[rev-vdW-DF2] single antimony adatom on the silicon (100)-(2×1) surface with one chlorine atom bonded to every dimer atom (remark: not checked against measurements; the adatom is metastable, as it's lower once it enters or rearranges the surface): Ead, free-atom reference (negative for exothermic adsorption) = -0.175 eV
[rev-vdW-DF2] isolated Si adatom on the bare GaAs(110) surface (remark: not checked against measurements; the adatom is metastable, as it's lower once it enters or rearranges the surface): Ead, free-atom reference (negative for exothermic adsorption) = -2.883 eV
[HSE06+D3(BJ)//r2SCAN+rVV10] single F adatom on bare rutile TiO2(110) (remark: not checked against measurements; the program warned about an electronic state; may depend on the cell and k-mesh; depends on the slab's thickness): Ead, free-atom reference (negative for exothermic adsorption) = -1.564 eV
[PBEsol] a single Ti adatom on Os(0001) (remark: the same calculation in r2SCAN+rVV10 missed its lab check on metal adatoms): Ead, free-atom reference (negative for exothermic adsorption) = -6.836 eV